DFT-r2SCAN run on RuIrS4 (space group P21/c) finished: near-Fermi-level density of states (DOS, window half-width ≈ 0.4 eV) = 0.490 states/eV per atom, mixing enthalpy with respect to Pa-3 IrS2 and Pa-3 RuS2 = 11.81 meV per atom
vdW-DF run on hexagonal VTaNa2Se4(11-20) (space group P-6m2), 8.6 Å film finished: work function φ = 4.04 eV
DFT-r2SCAN run on La2NBi (space group P4/nmm), (100) surface, 4.8 Å film finished: ionisation energy = 3.22 eV
DFT-PBEsol run on monoclinic Ga2AlZn3Hf (space group C2/m) finished: polycrystalline longitudinal elastic wave velocity v_l = 4.651 km/s, transverse sound velocity v_t of the polycrystalline aggregate = 2.675 km/s, Debye temperature Θ_D from the average sound velocity = 340.9 K
DFT-r2SCAN run on orthorhombic GaCu2AuTe4 (space group Amm2) finished: unit-cell parameter a = 4.253 angstrom, lattice parameter b = 8.566 angstrom, c = 11.98 angstrom, D_calc = 6.881 g cm⁻³, mean nearest-neighbour (NN) spacing = 2.562 angstrom, mean Au–neighbor distance (4 nearest neighbors) = 2.686 angstrom
PBEsol+DMFT run on cubic Mn2TiGe (space group Fm-3m) finished: largest local d moment surviving at long times in the paramagnet = 1.361 Bohr magnetons, largest equal-time local magnetic moment of any d shell = 2.387 Bohr magnetons
DFT-PBEsol run on tetragonal In2ScYN4(110) (space group P4mm), 4.7 Å film finished: ionisation energy = 3.86 eV
DFT (LDA) run on monoclinic Pb3Se2Te(110) (space group P2/m), 7.6 Å film finished: ionisation energy = 4.87 eV
HSE06+D3(BJ) run on TaWS4 (space group R3m), neutral Ta-on-W antisite, 24-atom cell, from the pure elements (remark: doubtful: it includes the strain energy of another functional's geometry) finished: energy of formation = -1.01 eV
DFT-r2SCAN run on Ba2MgAl2As4 (space group C2/m) finished: directionally averaged hole effective mass (harmonic mean) = 0.504 m_0
AM05 run on BaMg2AuSi (space group I4mm), Cd substituting for Au, 1 in 5 finished: near-Fermi-level density of states (DOS, window half-width ≈ 0.4 eV) = 0.418 states/eV per atom
DFT-r2SCAN run on trigonal PbMg2F6 (space group P-31m), neutral point defect Mg(i), 27-atom cell, from the pure elements finished: energy of formation = 0.91 eV
r²SCAN+D3(BJ) run on orthorhombic InAsS3 (space group Pnma) finished: theoretical widest gap in the density of states around E_F = 1.120 eV, theoretical E_LUMO − E_HOMO = 1.120 eV
DFT-PBEsol run on monoclinic Al5NbTi4 (space group Cm), neutral point defect V(Al) (next to 5 Al and 7 Ti), 30-atom cell, from the pure elements finished: energy of formation = 2.66 eV
DFT-HSE06 run on cubic Ga2PdRu(110) (space group Fm-3m), 8.5 Å film (remark: doubtful: it includes the strain energy of another functional's geometry) finished: surface energy γ = 1.29 J/m²
DFT-r2SCAN run on trigonal SiC (space group P3m1), point defect Re(Si) (site 1 of 5), 1 in 20 (remark: doubtful: the moment doesn't fit the electron count, so bands are partly filled on this k-mesh) finished: total spin moment m_s of the cell = 1.101 Bohr magnetons, highest spin moment of any atom = 0.903 Bohr magnetons
DFT (LDA) run on tetragonal CuPt4Ni4 (space group I4/mmm) finished: near-Fermi-level density of states (DOS, window half-width ≈ 0.4 eV) = 1.628 states/eV per atom, spin polarization near E_F = -31.10 %, highest spin moment of any atom = 0.580 Bohr magnetons
DFT (LDA) run on CuPd3Ba3, slab cut parallel to the (001) plane, about 15 Å thick (on the ordered crystal's own axes) finished: near-Fermi-level density of states (DOS, window half-width ≈ 0.2 eV) = 0.343 states/eV per atom
DFT-PBEsol run on Ti3VAl2N2 (space group P3m1), (11-20) surface, 5.9 Å film finished: surface energy γ = 2.48 J/m²
DFT-r2SCAN run on tetragonal CuAu2Sc3(101) (space group P4/mmm), 9.4 Å film finished: mean nearest-neighbour (NN) spacing = 2.743 angstrom, distance between the top and bottom atomic planes of the slab = 8.298 angstrom, closest atom–atom distance = 2.637 angstrom
AM05 run on monoclinic ZnCd3Ge2Pb2As8 (space group C2) finished: near-Fermi-level density of states (DOS, window half-width ≈ 0.4 eV) = 0.222 states/eV per atom
DFT-PBEsol run on Sc3Ta2NbC6 (space group C2/m) (remark: without LO-TO splitting) finished: highest optical phonon frequency at Γ = 709 cm^-1
DFT-r2SCAN run on orthorhombic Zn2Au2Pd3Ni (space group Fmmm) finished: near-Fermi-level density of states (DOS, window half-width ≈ 0.4 eV) = 0.592 states/eV per atom, spin polarization near E_F = -44.51 %, Hill-averaged shear modulus G_H = 47.13 GPa, VRH-averaged elastic modulus E = 129.0 GPa, highest spin moment of any atom = 0.651 Bohr magnetons, VRH Poisson's ratio = 0.369
DFT (LDA) run on tetragonal ZnIr2Sc3(101) (space group P4/mmm), 12.1 Å film finished: work function φ = 4.04 eV